According to r²SCAN, rhombohedral Ba₃GdIrO₆ in R-3c, #167 has an average partial charge on barium by Bader partitioning of 1.53 e, an average partial charge on gadolinium by Bader partitioning of 1.99 e, an average partial charge on iridium by Bader partitioning of 1.24 e and an average partial charge on oxygen by Bader partitioning of -1.30 e.
According to r2SCAN+rVV10, rhombohedral HfHSeI in R3m, #160 has a magnitude of the I quadrupole coupling constant of 225 MHz and a highest zero-field quadrupole resonance frequency of the I nuclei of 67.5 MHz.